Relaxed structures from a DFT study of these cases:
- a 2-atom Ta cluster on bare rutile TiO2(110)
- a single Ta adatom on bare rutile TiO2(110)
- a 3-atom Ta cluster on bare rutile TiO2(110)
- a 4-atom Ta cluster on bare rutile TiO2(110)
- a 5-atom Ta cluster on bare rutile TiO2(110)
- a 6-atom Ta cluster on bare rutile TiO2(110)

They can include metastable forms and reference structures, such as a clean host or a free molecule. Learned potentials proposed many of the starting structures, and made any amorphous part.

A slab (H12O78Ta4Ti36, net moment 2 μB), relaxed in r2SCAN+rVV10 with the first 54 atoms held:
130
Lattice="10.9719 0 0 3.3121 10.4601 0 0 0 28.6" pbc="T T F"
H 0.693 0.504 2
H 3.074 2.247 2
H 5.455 3.991 2
H 7.836 5.734 2
H 10.216 7.477 2
H 12.597 9.221 2
H 6.2 1.511 2.433
O 2.484 1.582 2.391
O 4.865 3.325 2.391
H 8.581 3.255 2.433
H 10.962 4.998 2.433
O 7.245 5.068 2.391
H 2.371 6.741 2.433
O 9.626 6.812 2.391
H 4.751 8.485 2.433
O 12.007 8.555 2.391
H 7.132 10.228 2.433
O 3.415 10.298 2.391
O 6.676 0.872 3.001
O 9.057 2.615 3.001
O 11.438 4.358 3.001
O 2.846 6.102 3.001
O 5.227 7.845 3.001
O 7.608 9.588 3.001
Ti 0 0 4.27
Ti 5.486 0 4.27
O 9.032 0.152 4.27
O 4.321 1.591 4.27
Ti 2.381 1.743 4.27
Ti 7.867 1.743 4.27
O 11.413 1.895 4.27
O 6.701 3.335 4.27
Ti 4.761 3.487 4.27
Ti 10.247 3.487 4.27
O 2.821 3.639 4.27
O 9.082 5.078 4.27
Ti 1.656 5.23 4.27
Ti 7.142 5.23 4.27
O 5.202 5.382 4.27
O 11.463 6.822 4.27
Ti 4.037 6.973 4.27
Ti 9.523 6.973 4.27
O 7.583 7.125 4.27
O 2.871 8.565 4.27
Ti 6.417 8.717 4.27
Ti 11.903 8.717 4.27
O 9.964 8.869 4.27
O 5.252 10.308 4.27
O 6.676 0.872 5.538
O 9.057 2.615 5.538
O 11.438 4.358 5.538
O 2.846 6.102 5.538
O 5.227 7.845 5.538
O 7.608 9.588 5.538
O 2.398 1.728 6.308
O 4.788 3.479 6.303
O 7.166 5.22 6.291
O 9.54 6.957 6.277
O 11.93 8.709 6.291
O 3.337 10.45 6.305
Ti 3.604 2.619 7.441
Ti 13.092 9.568 7.448
Ti 1.205 0.851 7.489
Ti 6.016 4.383 7.478
Ti 11.463 4.353 7.538
Ti 8.362 6.102 7.547
Ti 10.695 7.806 7.47
O 9.566 9.431 7.546
Ti 7.637 9.586 7.538
O 8.63 0.7 7.554
O 4.752 1.024 7.568
O 11.02 2.446 7.566
Ti 9.061 2.591 7.582
O 7.126 2.754 7.598
O 2.431 4.194 7.555
O 9.517 4.492 7.58
O 4.796 5.935 7.586
O 11.898 6.246 7.559
O 7.176 7.689 7.567
Ti 5.223 7.826 7.583
O 3.292 7.989 7.566
O 5.678 9.741 7.579
Ti 6.689 0.857 7.755
Ti 2.853 6.094 7.756
O 7.154 5.221 8.804
O 9.566 6.989 8.769
O 11.924 8.715 8.841
O 3.319 10.447 8.848
O 2.406 1.745 8.858
O 4.754 3.464 8.855
O 11.534 4.357 9.535
O 7.664 9.643 9.534
O 6.702 0.807 9.637
O 9.073 2.509 9.565
O 2.82 6.109 9.638
O 5.157 7.855 9.565
Ti 2.412 1.744 10.645
Ti 4.729 3.44 10.636
Ti 10.392 3.386 10.61
Ti 12.03 8.786 10.633
Ti 6.389 8.852 10.608
O 9.089 5.019 10.704
Ti 7.048 5.136 10.702
Ti 9.518 6.945 10.705
O 7.552 7.117 10.705
Ti 3.304 10.431 10.653
O 6.64 3.303 10.948
O 4.296 1.578 11.036
O 11.477 1.867 10.999
O 2.826 3.587 11.042
O 5.178 5.301 10.955
O 5.269 10.346 10.992
O 9.095 0.177 11.118
Ti 7.914 1.764 11.125
Ti 1.689 5.277 11.091
Ti 4.095 6.98 11.125
O 2.938 8.585 11.113
Ti 8.876 10.445 11.09
O 11.543 6.928 11.179
O 10.114 8.882 11.184
O 9.025 2.882 12.146
O 11.205 4.441 12.073
O 5.496 7.704 12.146
O 7.638 9.311 12.073
O 6.683 0.906 12.19
O 2.903 6.068 12.19
Ta 9.205 4.938 12.757
Ta 7.51 7.253 12.757
Ta 10.157 7.414 13.009
Ta 8.842 6.449 14.982

A slab (H12O78Ta4Ti36, net moment 2 μB), relaxed in r2SCAN+rVV10 with the first 54 atoms held:
130
Lattice="10.9719 0 0 3.3121 10.4601 0 0 0 28.6" pbc="T T F"
H 0.693 0.504 2
H 3.074 2.247 2
H 5.455 3.991 2
H 7.836 5.734 2
H 10.216 7.477 2
H 12.597 9.221 2
H 6.2 1.511 2.433
O 2.484 1.582 2.391
O 4.865 3.325 2.391
H 8.581 3.255 2.433
H 10.962 4.998 2.433
O 7.245 5.068 2.391
H 2.371 6.741 2.433
O 9.626 6.812 2.391
H 4.751 8.485 2.433
O 12.007 8.555 2.391
H 7.132 10.228 2.433
O 3.415 10.298 2.391
O 6.676 0.872 3.001
O 9.057 2.615 3.001
O 11.438 4.358 3.001
O 2.846 6.102 3.001
O 5.227 7.845 3.001
O 7.608 9.588 3.001
Ti 0 0 4.27
Ti 5.486 0 4.27
O 9.032 0.152 4.27
O 4.321 1.591 4.27
Ti 2.381 1.743 4.27
Ti 7.867 1.743 4.27
O 11.413 1.895 4.27
O 6.701 3.335 4.27
Ti 4.761 3.487 4.27
Ti 10.247 3.487 4.27
O 2.821 3.639 4.27
O 9.082 5.078 4.27
Ti 1.656 5.23 4.27
Ti 7.142 5.23 4.27
O 5.202 5.382 4.27
O 11.463 6.822 4.27
Ti 4.037 6.973 4.27
Ti 9.523 6.973 4.27
O 7.583 7.125 4.27
O 2.871 8.565 4.27
Ti 6.417 8.717 4.27
Ti 11.903 8.717 4.27
O 9.964 8.869 4.27
O 5.252 10.308 4.27
O 6.676 0.872 5.538
O 9.057 2.615 5.538
O 11.438 4.358 5.538
O 2.846 6.102 5.538
O 5.227 7.845 5.538
O 7.608 9.588 5.538
O 2.397 1.729 6.293
O 4.773 3.468 6.303
O 7.165 5.218 6.311
O 9.539 6.958 6.31
O 11.919 8.702 6.292
O 3.344 10.453 6.278
Ti 5.956 4.322 7.447
Ti 10.746 7.857 7.445
O 8.627 0.708 7.543
Ti 3.53 2.579 7.475
Ti 9.071 2.588 7.533
Ti 8.35 6.094 7.491
Ti 5.238 7.812 7.532
Ti 13.163 9.606 7.461
Ti 1.203 0.849 7.571
O 4.758 1.016 7.595
O 11.007 2.464 7.57
O 7.12 2.758 7.568
O 2.424 4.203 7.582
Ti 11.459 4.369 7.571
O 9.505 4.508 7.58
O 4.799 5.929 7.555
O 11.895 6.258 7.568
O 7.185 7.672 7.566
O 3.3 7.982 7.558
O 9.575 9.425 7.556
Ti 7.632 9.6 7.571
O 5.692 9.724 7.584
Ti 6.7 0.859 7.748
Ti 2.86 6.102 7.751
O 2.404 1.744 8.809
O 11.914 8.706 8.848
O 14.268 10.433 8.773
O 4.8 3.498 8.857
O 7.149 5.218 8.861
O 9.543 6.972 8.857
O 8.997 2.581 9.537
O 5.204 7.76 9.539
O 6.739 0.837 9.642
O 11.463 4.439 9.564
O 2.857 6.136 9.642
O 7.717 9.553 9.564
Ti 4.827 3.511 10.64
Ti 10.149 3.557 10.591
Ti 6.476 8.572 10.591
Ti 11.832 8.642 10.632
Ti 0.041 0.004 10.72
Ti 2.507 1.813 10.721
O 11.456 1.93 10.711
Ti 7.135 5.203 10.651
Ti 9.55 6.972 10.651
O 5.32 10.305 10.707
O 4.386 1.644 10.957
O 2.914 3.651 10.965
O 9.062 5.087 10.989
O 7.607 7.073 10.993
Ti 7.859 1.677 11.086
O 6.744 3.359 11.051
Ti 1.647 5.186 11.119
O 5.261 5.383 11.06
O 11.423 6.783 11.087
Ti 3.995 6.953 11.088
O 9.937 8.812 11.093
Ti 8.779 10.435 11.118
O 8.987 0.02 11.176
O 2.755 8.529 11.173
O 9.324 2.51 12.081
O 5.228 8.099 12.084
O 6.659 0.872 12.191
O 11.491 4.088 12.152
O 2.861 6.055 12.192
O 7.391 9.693 12.153
Ta 11.271 2.059 12.771
Ta 5.395 10.093 12.77
Ta 13.706 10.007 13.035
Ta 0.797 0.551 14.953

A slab (H12O78Ta4Ti36, net moment 6 μB), relaxed in r2SCAN+rVV10 with the first 54 atoms held:
130
Lattice="10.9719 0 0 3.3121 10.4601 0 0 0 28.6" pbc="T T F"
H 0.693 0.504 2
H 3.074 2.247 2
H 5.455 3.991 2
H 7.836 5.734 2
H 10.216 7.477 2
H 12.597 9.221 2
H 6.2 1.511 2.433
O 2.484 1.582 2.391
O 4.865 3.325 2.391
H 8.581 3.255 2.433
H 10.962 4.998 2.433
O 7.245 5.068 2.391
H 2.371 6.741 2.433
O 9.626 6.812 2.391
H 4.751 8.485 2.433
O 12.007 8.555 2.391
H 7.132 10.228 2.433
O 3.415 10.298 2.391
O 6.676 0.872 3.001
O 9.057 2.615 3.001
O 11.438 4.358 3.001
O 2.846 6.102 3.001
O 5.227 7.845 3.001
O 7.608 9.588 3.001
Ti 0 0 4.27
Ti 5.486 0 4.27
O 9.032 0.152 4.27
O 4.321 1.591 4.27
Ti 2.381 1.743 4.27
Ti 7.867 1.743 4.27
O 11.413 1.895 4.27
O 6.701 3.335 4.27
Ti 4.761 3.487 4.27
Ti 10.247 3.487 4.27
O 2.821 3.639 4.27
O 9.082 5.078 4.27
Ti 1.656 5.23 4.27
Ti 7.142 5.23 4.27
O 5.202 5.382 4.27
O 11.463 6.822 4.27
Ti 4.037 6.973 4.27
Ti 9.523 6.973 4.27
O 7.583 7.125 4.27
O 2.871 8.565 4.27
Ti 6.417 8.717 4.27
Ti 11.903 8.717 4.27
O 9.964 8.869 4.27
O 5.252 10.308 4.27
O 6.676 0.872 5.538
O 9.057 2.615 5.538
O 11.438 4.358 5.538
O 2.846 6.102 5.538
O 5.227 7.845 5.538
O 7.608 9.588 5.538
O 10.976 0.017 6.32
O 2.381 1.759 6.321
O 4.753 3.502 6.312
O 7.136 5.247 6.285
O 9.525 7.003 6.291
O 11.896 8.734 6.317
Ti 13.085 9.595 7.446
Ti 1.206 0.89 7.482
O 4.729 1.034 7.532
Ti 9.064 2.624 7.549
Ti 3.58 2.653 7.473
O 7.118 2.773 7.531
Ti 5.997 4.379 7.453
Ti 11.438 4.381 7.543
O 9.505 4.508 7.513
Ti 8.349 6.119 7.504
O 11.877 6.258 7.533
Ti 5.221 7.849 7.53
Ti 10.684 7.829 7.491
O 3.284 8.015 7.525
Ti 7.614 9.621 7.526
O 5.664 9.759 7.548
O 8.615 0.716 7.611
O 11.002 2.46 7.579
O 2.416 4.212 7.604
O 4.79 5.951 7.615
O 7.165 7.697 7.592
O 9.554 9.444 7.62
Ti 6.667 0.896 7.659
Ti 2.841 6.132 7.652
O 7.202 5.176 8.782
O 9.551 6.925 8.804
O 0.003 0.005 8.878
O 2.386 1.745 8.876
O 4.791 3.425 8.868
O 11.966 8.675 8.871
O 6.603 1.008 9.624
O 9.032 2.675 9.586
O 11.397 4.404 9.576
O 2.747 6.218 9.608
O 5.109 7.951 9.559
O 7.568 9.709 9.57
Ti 6.859 5.325 10.591
Ti 11.965 8.738 10.643
Ti 6.283 8.901 10.627
Ti 10.93 0.079 10.652
Ti 2.375 1.828 10.668
Ti 4.675 3.437 10.653
Ti 10.27 3.487 10.745
O 7.476 7.168 10.689
Ti 9.434 7.301 10.654
O 5.037 5.386 10.793
O 10.055 9.036 10.817
O 9.029 0.184 10.977
Ti 7.801 1.728 10.985
O 11.386 1.925 11.008
O 2.772 3.682 11.015
Ti 1.702 5.317 10.975
Ti 5.446 0.067 11.094
O 9.037 5.145 11.079
Ti 4.007 7.046 11.082
O 2.883 8.687 11.11
O 5.186 10.384 11.056
O 4.219 1.581 11.175
O 6.661 3.483 11.181
O 11.357 6.942 11.15
O 5.45 7.715 12.139
O 7.702 9.269 12.125
O 6.659 0.908 12.16
O 8.966 2.738 12.185
O 11.341 4.499 12.164
O 2.82 6.167 12.15
Ta 10.054 5.899 12.847
Ta 7.418 7.287 12.782
Ta 8.039 4.39 12.876
Ta 8.331 6.105 14.933

A slab (H12O78Ta4Ti36, net moment 3.2 μB), relaxed in r2SCAN+rVV10 with the first 54 atoms held:
130
Lattice="10.9719 0 0 3.3121 10.4601 0 0 0 28.6" pbc="T T F"
H 0.693 0.504 2
H 3.074 2.247 2
H 5.455 3.991 2
H 7.836 5.734 2
H 10.216 7.477 2
H 12.597 9.221 2
H 6.2 1.511 2.433
O 2.484 1.582 2.391
O 4.865 3.325 2.391
H 8.581 3.255 2.433
H 10.962 4.998 2.433
O 7.245 5.068 2.391
H 2.371 6.741 2.433
O 9.626 6.812 2.391
H 4.751 8.485 2.433
O 12.007 8.555 2.391
H 7.132 10.228 2.433
O 3.415 10.298 2.391
O 6.676 0.872 3.001
O 9.057 2.615 3.001
O 11.438 4.358 3.001
O 2.846 6.102 3.001
O 5.227 7.845 3.001
O 7.608 9.588 3.001
Ti 0 0 4.27
Ti 5.486 0 4.27
O 9.032 0.152 4.27
O 4.321 1.591 4.27
Ti 2.381 1.743 4.27
Ti 7.867 1.743 4.27
O 11.413 1.895 4.27
O 6.701 3.335 4.27
Ti 4.761 3.487 4.27
Ti 10.247 3.487 4.27
O 2.821 3.639 4.27
O 9.082 5.078 4.27
Ti 1.656 5.23 4.27
Ti 7.142 5.23 4.27
O 5.202 5.382 4.27
O 11.463 6.822 4.27
Ti 4.037 6.973 4.27
Ti 9.523 6.973 4.27
O 7.583 7.125 4.27
O 2.871 8.565 4.27
Ti 6.417 8.717 4.27
Ti 11.903 8.717 4.27
O 9.964 8.869 4.27
O 5.252 10.308 4.27
O 6.676 0.872 5.538
O 9.057 2.615 5.538
O 11.438 4.358 5.538
O 2.846 6.102 5.538
O 5.227 7.845 5.538
O 7.608 9.588 5.538
O 2.393 1.726 6.306
O 4.781 3.474 6.3
O 7.173 5.226 6.301
O 9.553 6.969 6.293
O 11.924 8.706 6.296
O 3.32 10.439 6.293
Ti 3.567 2.594 7.439
Ti 6.001 4.373 7.442
Ti 1.127 0.805 7.491
Ti 6.689 0.859 7.514
O 4.73 1.022 7.539
O 11.006 2.444 7.539
O 7.132 2.779 7.535
O 2.422 4.175 7.527
O 4.821 5.934 7.522
Ti 2.86 6.097 7.514
Ti 8.425 6.152 7.499
O 7.192 7.688 7.543
O 8.625 0.727 7.577
Ti 9.067 2.628 7.561
Ti 11.454 4.327 7.56
O 9.519 4.51 7.552
O 11.899 6.228 7.585
Ti 5.26 7.827 7.57
Ti 10.766 7.861 7.567
O 3.315 7.978 7.589
O 9.548 9.437 7.574
Ti 7.6 9.589 7.57
Ti 13.073 9.556 7.576
O 5.671 9.728 7.554
O 0.033 0.007 8.839
O 4.782 3.485 8.849
O 9.519 6.954 8.837
O 11.916 8.709 8.788
O 2.408 1.746 8.86
O 7.138 5.212 8.854
O 6.606 0.972 9.495
O 2.951 5.973 9.496
O 9.071 2.709 9.58
O 11.463 4.239 9.58
O 5.343 7.795 9.585
O 7.528 9.615 9.585
Ti 2.429 1.757 10.636
Ti 4.813 3.503 10.638
Ti 7.099 5.176 10.649
Ti 5.39 0.058 10.711
O 9.043 0.205 10.718
Ti 7.849 1.851 10.679
Ti 1.709 5.091 10.681
O 11.482 6.742 10.715
Ti 4.159 6.898 10.709
O 2.944 8.531 10.725
O 9.917 8.879 10.726
Ti 0.11 0.055 10.794
Ti 9.429 6.884 10.786
Ti 11.914 8.702 10.809
O 4.324 1.617 11.044
O 11.521 1.922 11.044
O 2.866 3.606 11.043
O 9.03 5.023 11.036
O 7.536 7.062 11.044
O 5.334 10.374 11.043
O 6.697 3.31 11.1
Ti 10.256 3.481 11.132
O 5.2 5.353 11.112
Ti 6.438 8.696 11.13
O 6.866 0.616 12.095
O 9.134 2.324 12.148
O 11.414 4.619 12.149
O 2.679 6.329 12.094
O 4.99 7.979 12.151
O 7.874 9.457 12.153
Ta 8.887 0.17 12.724
Ta 11.633 6.774 12.721
Ta 2.835 8.397 12.734
Ta 10.023 9.011 12.732

A slab (H12O78Ta4Ti36, net moment 3.8 μB), relaxed in r2SCAN+rVV10 with the first 54 atoms held:
130
Lattice="10.9719 0 0 3.3121 10.4601 0 0 0 28.6" pbc="T T F"
H 0.693 0.504 2
H 3.074 2.247 2
H 5.455 3.991 2
H 7.836 5.734 2
H 10.216 7.477 2
H 12.597 9.221 2
H 6.2 1.511 2.433
O 2.484 1.582 2.391
O 4.865 3.325 2.391
H 8.581 3.255 2.433
H 10.962 4.998 2.433
O 7.245 5.068 2.391
H 2.371 6.741 2.433
O 9.626 6.812 2.391
H 4.751 8.485 2.433
O 12.007 8.555 2.391
H 7.132 10.228 2.433
O 3.415 10.298 2.391
O 6.676 0.872 3.001
O 9.057 2.615 3.001
O 11.438 4.358 3.001
O 2.846 6.102 3.001
O 5.227 7.845 3.001
O 7.608 9.588 3.001
Ti 0 0 4.27
Ti 5.486 0 4.27
O 9.032 0.152 4.27
O 4.321 1.591 4.27
Ti 2.381 1.743 4.27
Ti 7.867 1.743 4.27
O 11.413 1.895 4.27
O 6.701 3.335 4.27
Ti 4.761 3.487 4.27
Ti 10.247 3.487 4.27
O 2.821 3.639 4.27
O 9.082 5.078 4.27
Ti 1.656 5.23 4.27
Ti 7.142 5.23 4.27
O 5.202 5.382 4.27
O 11.463 6.822 4.27
Ti 4.037 6.973 4.27
Ti 9.523 6.973 4.27
O 7.583 7.125 4.27
O 2.871 8.565 4.27
Ti 6.417 8.717 4.27
Ti 11.903 8.717 4.27
O 9.964 8.869 4.27
O 5.252 10.308 4.27
O 6.676 0.872 5.538
O 9.057 2.615 5.538
O 11.438 4.358 5.538
O 2.846 6.102 5.538
O 5.227 7.845 5.538
O 7.608 9.588 5.538
O 2.401 1.732 6.299
O 4.789 3.482 6.305
O 7.175 5.229 6.292
O 9.543 6.963 6.295
O 11.915 8.7 6.293
O 3.321 10.441 6.3
Ti 1.177 0.842 7.441
Ti 3.609 2.623 7.438
O 8.623 0.702 7.542
O 4.749 1.038 7.54
O 11.011 2.434 7.523
O 2.441 4.189 7.528
Ti 11.453 4.346 7.515
Ti 6.05 4.41 7.489
O 4.812 5.943 7.541
Ti 13.036 9.527 7.499
Ti 7.619 9.582 7.515
O 5.663 9.738 7.535
Ti 6.689 0.88 7.567
Ti 9.069 2.589 7.566
O 7.137 2.769 7.553
O 9.518 4.486 7.588
Ti 2.876 6.088 7.566
Ti 8.388 6.122 7.576
O 11.908 6.235 7.584
O 7.168 7.694 7.577
Ti 5.223 7.84 7.565
Ti 10.698 7.814 7.566
O 3.29 7.983 7.553
O 9.558 9.445 7.573
O 2.388 1.733 8.847
O 7.139 5.212 8.838
O 9.54 6.97 8.787
O 11.937 8.726 8.836
O 0.032 0.008 8.852
O 4.763 3.473 8.86
O 11.542 4.23 9.494
O 7.542 9.693 9.494
O 6.685 0.966 9.581
O 9.078 2.495 9.582
O 2.962 6.048 9.581
O 5.144 7.867 9.582
Ti 0.076 0.034 10.647
Ti 2.36 1.707 10.636
Ti 4.747 3.455 10.635
Ti 5.468 0.118 10.698
Ti 10.294 3.359 10.692
O 9.105 5.005 10.719
Ti 1.785 5.147 10.696
O 11.543 6.79 10.719
O 7.541 7.14 10.72
Ti 6.331 8.77 10.69
O 9.979 8.925 10.721
Ti 7.066 5.152 10.792
Ti 9.546 6.968 10.807
Ti 12.029 8.787 10.784
O 9.117 0.186 11.041
O 4.307 1.603 11.04
O 6.626 3.287 11.04
O 2.85 3.594 11.045
O 5.155 5.295 11.044
O 2.952 8.606 11.037
Ti 7.894 1.724 11.13
O 11.451 1.899 11.106
Ti 4.048 6.976 11.13
O 5.288 10.315 11.101
O 9.012 2.887 12.148
O 11.282 4.594 12.092
O 5.494 7.692 12.148
O 7.806 9.34 12.093
O 6.732 0.587 12.151
O 2.613 6.213 12.151
Ta 9.262 5.056 12.727
Ta 11.453 6.656 12.725
Ta 7.636 7.275 12.727
Ta 9.824 8.879 12.726

A slab (H12O78Ta4Ti36, net moment 3.1 μB), relaxed in r2SCAN+rVV10 with the first 54 atoms held:
130
Lattice="10.9719 0 0 3.3121 10.4601 0 0 0 28.6" pbc="T T F"
H 0.693 0.504 2
H 3.074 2.247 2
H 5.455 3.991 2
H 7.836 5.734 2
H 10.216 7.477 2
H 12.597 9.221 2
H 6.2 1.511 2.433
O 2.484 1.582 2.391
O 4.865 3.325 2.391
H 8.581 3.255 2.433
H 10.962 4.998 2.433
O 7.245 5.068 2.391
H 2.371 6.741 2.433
O 9.626 6.812 2.391
H 4.751 8.485 2.433
O 12.007 8.555 2.391
H 7.132 10.228 2.433
O 3.415 10.298 2.391
O 6.676 0.872 3.001
O 9.057 2.615 3.001
O 11.438 4.358 3.001
O 2.846 6.102 3.001
O 5.227 7.845 3.001
O 7.608 9.588 3.001
Ti 0 0 4.27
Ti 5.486 0 4.27
O 9.032 0.152 4.27
O 4.321 1.591 4.27
Ti 2.381 1.743 4.27
Ti 7.867 1.743 4.27
O 11.413 1.895 4.27
O 6.701 3.335 4.27
Ti 4.761 3.487 4.27
Ti 10.247 3.487 4.27
O 2.821 3.639 4.27
O 9.082 5.078 4.27
Ti 1.656 5.23 4.27
Ti 7.142 5.23 4.27
O 5.202 5.382 4.27
O 11.463 6.822 4.27
Ti 4.037 6.973 4.27
Ti 9.523 6.973 4.27
O 7.583 7.125 4.27
O 2.871 8.565 4.27
Ti 6.417 8.717 4.27
Ti 11.903 8.717 4.27
O 9.964 8.869 4.27
O 5.252 10.308 4.27
O 6.676 0.872 5.538
O 9.057 2.615 5.538
O 11.438 4.358 5.538
O 2.846 6.102 5.538
O 5.227 7.845 5.538
O 7.608 9.588 5.538
O 2.395 1.727 6.31
O 4.788 3.48 6.306
O 7.167 5.221 6.293
O 9.539 6.957 6.279
O 11.929 8.709 6.293
O 3.337 10.452 6.306
Ti 3.603 2.619 7.441
Ti 1.201 0.851 7.49
Ti 6.019 4.386 7.475
Ti 11.464 4.354 7.53
Ti 8.364 6.105 7.549
Ti 10.695 7.808 7.471
O 9.566 9.426 7.547
Ti 7.637 9.588 7.53
Ti 13.091 9.568 7.452
O 8.632 0.695 7.552
O 4.748 1.031 7.566
O 11.023 2.441 7.564
Ti 9.058 2.591 7.576
O 7.123 2.76 7.598
O 2.435 4.189 7.554
O 9.514 4.497 7.579
O 4.801 5.932 7.585
O 11.893 6.248 7.56
O 7.178 7.686 7.566
Ti 5.222 7.825 7.575
O 3.287 7.993 7.564
O 5.673 9.746 7.577
Ti 6.689 0.857 7.748
Ti 2.853 6.095 7.748
O 7.154 5.222 8.806
O 9.564 6.988 8.77
O 11.925 8.716 8.844
O 3.321 10.45 8.85
O 2.403 1.744 8.859
O 4.75 3.462 8.859
O 11.531 4.352 9.53
O 7.656 9.644 9.53
O 6.702 0.81 9.634
O 9.075 2.509 9.559
O 2.821 6.111 9.634
O 5.157 7.859 9.559
Ti 2.406 1.74 10.645
Ti 4.729 3.44 10.636
Ti 10.389 3.387 10.609
Ti 12.037 8.792 10.638
Ti 6.388 8.851 10.607
O 9.089 5.022 10.701
Ti 7.051 5.139 10.702
Ti 9.521 6.948 10.703
O 7.554 7.117 10.703
Ti 3.302 10.43 10.658
O 6.634 3.306 10.949
O 4.291 1.58 11.036
O 11.478 1.871 11.004
O 2.825 3.583 11.041
O 5.178 5.295 10.955
O 5.271 10.347 10.998
O 9.095 0.182 11.135
Ti 7.911 1.762 11.118
Ti 1.687 5.279 11.083
Ti 4.091 6.979 11.118
O 2.942 8.585 11.13
Ti 8.876 10.444 11.083
O 11.542 6.929 11.175
O 10.113 8.881 11.181
O 9.018 2.886 12.139
O 11.205 4.443 12.07
O 5.495 7.698 12.139
O 7.64 9.311 12.07
O 6.678 0.909 12.183
O 2.904 6.063 12.183
Ta 9.205 4.941 12.756
Ta 7.511 7.254 12.756
Ta 10.157 7.415 13.01
Ta 8.841 6.45 14.981

A slab (H12O78Ta4Ti36, net moment 1.5 μB), relaxed in r2SCAN+rVV10 with the first 54 atoms held:
130
Lattice="10.9719 0 0 3.3121 10.4601 0 0 0 28.6" pbc="T T F"
H 0.693 0.504 2
H 3.074 2.247 2
H 5.455 3.991 2
H 7.836 5.734 2
H 10.216 7.477 2
H 12.597 9.221 2
H 6.2 1.511 2.433
O 2.484 1.582 2.391
O 4.865 3.325 2.391
H 8.581 3.255 2.433
H 10.962 4.998 2.433
O 7.245 5.068 2.391
H 2.371 6.741 2.433
O 9.626 6.812 2.391
H 4.751 8.485 2.433
O 12.007 8.555 2.391
H 7.132 10.228 2.433
O 3.415 10.298 2.391
O 6.676 0.872 3.001
O 9.057 2.615 3.001
O 11.438 4.358 3.001
O 2.846 6.102 3.001
O 5.227 7.845 3.001
O 7.608 9.588 3.001
Ti 0 0 4.27
Ti 5.486 0 4.27
O 9.032 0.152 4.27
O 4.321 1.591 4.27
Ti 2.381 1.743 4.27
Ti 7.867 1.743 4.27
O 11.413 1.895 4.27
O 6.701 3.335 4.27
Ti 4.761 3.487 4.27
Ti 10.247 3.487 4.27
O 2.821 3.639 4.27
O 9.082 5.078 4.27
Ti 1.656 5.23 4.27
Ti 7.142 5.23 4.27
O 5.202 5.382 4.27
O 11.463 6.822 4.27
Ti 4.037 6.973 4.27
Ti 9.523 6.973 4.27
O 7.583 7.125 4.27
O 2.871 8.565 4.27
Ti 6.417 8.717 4.27
Ti 11.903 8.717 4.27
O 9.964 8.869 4.27
O 5.252 10.308 4.27
O 6.676 0.872 5.538
O 9.057 2.615 5.538
O 11.438 4.358 5.538
O 2.846 6.102 5.538
O 5.227 7.845 5.538
O 7.608 9.588 5.538
O 2.396 1.729 6.292
O 4.774 3.47 6.305
O 7.166 5.221 6.308
O 9.538 6.959 6.305
O 11.919 8.702 6.292
O 3.341 10.453 6.278
Ti 5.956 4.328 7.441
O 8.63 0.706 7.544
Ti 3.528 2.574 7.478
Ti 9.065 2.591 7.526
Ti 8.359 6.101 7.487
Ti 5.234 7.815 7.525
Ti 10.749 7.857 7.45
O 9.577 9.422 7.549
Ti 13.156 9.606 7.467
Ti 1.198 0.85 7.565
O 4.753 1.021 7.593
O 11.009 2.46 7.566
O 7.117 2.764 7.565
O 2.427 4.198 7.581
Ti 11.461 4.368 7.564
O 9.501 4.514 7.575
O 4.803 5.925 7.552
O 11.893 6.261 7.561
O 7.19 7.668 7.562
O 3.298 7.988 7.557
Ti 7.635 9.597 7.564
O 5.688 9.728 7.58
Ti 6.697 0.859 7.737
Ti 2.859 6.1 7.738
O 2.402 1.743 8.804
O 9.544 6.973 8.846
O 11.91 8.705 8.841
O 14.271 10.435 8.771
O 4.801 3.5 8.858
O 7.147 5.217 8.855
O 9.001 2.591 9.528
O 5.213 7.763 9.529
O 6.735 0.836 9.634
O 11.458 4.438 9.555
O 2.854 6.135 9.634
O 7.714 9.55 9.555
Ti 4.823 3.509 10.637
Ti 10.147 3.562 10.594
Ti 7.15 5.215 10.641
Ti 6.48 8.57 10.592
Ti 11.81 8.626 10.636
Ti 2.495 1.805 10.724
O 11.452 1.925 10.703
Ti 9.565 6.983 10.653
O 5.314 10.305 10.7
Ti 3.339 10.457 10.715
O 4.382 1.655 10.954
O 6.734 3.367 11.035
O 2.923 3.647 10.961
O 9.051 5.078 10.988
O 5.264 5.373 11.041
O 7.596 7.068 10.991
Ti 7.862 1.67 11.073
Ti 1.649 5.195 11.111
O 11.437 6.772 11.122
Ti 3.989 6.96 11.075
O 9.932 8.83 11.127
Ti 8.785 10.434 11.111
O 8.988 0.029 11.163
O 2.763 8.531 11.161
O 9.321 2.508 12.075
O 11.496 4.083 12.141
O 5.226 8.099 12.076
O 7.384 9.7 12.141
O 6.655 0.887 12.182
O 2.874 6.049 12.182
Ta 11.273 2.057 12.763
Ta 5.387 10.095 12.762
Ta 13.704 10.013 13.043
Ta 0.788 0.553 14.953
